Calculated properties

transition-state theory on r²SCAN+rVV10 gives the reaction O-H* + AlMe3 → O-AlMe2* + CH4 (AlMe3 = trimethylaluminium) on amorphous Al₂O₃ with 7.2 OH/nm² (10 Pa gas pressure, 1.11 nm² cell) (remark: this method missed its lab check on sticking probabilities; a lower path may exist; includes a surface proton's move; one patch of a glass that a learned potential made; the slab has a lower form) a log10 of the net rate per site in s⁻¹, ignoring competing reactions (150 °C) of 4.5, a log10 of the net rate per site in s⁻¹, ignoring competing reactions (250 °C) of 4.4, a log10 of the net rate per site in s⁻¹, ignoring competing reactions (350 °C) of 4.4 and a log10 of the net rate per site in s⁻¹, ignoring competing reactions (450 °C) of 4.4. transition-state theory on r²SCAN+rVV10 predicts that the reaction O-[C6H15Si]* + MoCl5 → O-MoCl4* + [C6H15Si]Cl at a full inhibitor layer of (tert-butyl)(dimethylamino)dimethylsilane (bound by SiMe2(tBu)(NMe2) + H* → SiC6H15* + C2H7N; 2.1 per nm²) on amorphous SiO₂ with 4.1 OH/nm² (10 Pa gas pressure, 1.45 nm² cell) (remark: not checked against measurements; a higher saddle may lie on the way; one patch of a glass that a learned potential made; the slab has a lower form; with estimated vibrations) has a log10 of the net rate per site in s⁻¹, ignoring competing reactions (250 °C) of -25.3, a log10 of the net rate per site in s⁻¹, ignoring competing reactions (400 °C) of -20.0 and a log10 of the net rate per site in s⁻¹, ignoring competing reactions (550 °C) of -16.6. transition-state theory on rev-vdW-DF2//r²SCAN+rVV10 predicts that the reaction O-[C3H9Si]* + Ru(EtCp)2 → O-Ru(EtCp)* + [C3H9Si]EtCp (Ru(EtCp)2 = bis(ethylcyclopentadienyl)ruthenium) at a full inhibitor layer of (dimethylamino)trimethylsilane (bound by SiMe3(NMe2) + H* → SiC3H9* + C2H7N; 2.0 per nm²) on OH/NH-covered β-Si₃N₄(0001), with 6.0 OH nm⁻² and 6.0 NH nm⁻² (10 Pa gas pressure, 1.50 nm² cell) (remark: not checked against measurements; from a constrained structure, not a true saddle; the final products' energy is unknown; the slab has a lower form; with estimated vibrations) has a log10 of the net rate per site in s⁻¹, ignoring competing reactions (150 °C) of -58.6, a log10 of the net rate per site in s⁻¹, ignoring competing reactions (250 °C) of -47.6 and a log10 of the net rate per site in s⁻¹, ignoring competing reactions (350 °C) of -40.2. transition-state theory on rev-vdW-DF2//r²SCAN+rVV10 gives the reaction Ru(tmm)(CO)3 → Ru(tmm)(CO)2* + CO (Ru(tmm)(CO)3 = tricarbonyl(trimethylenemethane)ruthenium) at a full inhibitor layer of trimethoxy(propyl)silane (bound by Si(nPr)(OMe)3 + H* → SiC5H13O2* + CH4O; 2.5 per nm²) on amorphous HfO₂ with 6.7 OH/nm² (10 Pa gas pressure, 1.19 nm² cell) (remark: not checked against measurements; from a constrained structure, not a true saddle; one patch of a glass that a learned potential made; the final products' energy is unknown; with estimated vibrations) a log10 of the net rate per site in s⁻¹, ignoring competing reactions (150 °C) of -58.1, a log10 of the net rate per site in s⁻¹, ignoring competing reactions (250 °C) of -47.1 and a log10 of the net rate per site in s⁻¹, ignoring competing reactions (350 °C) of -39.6.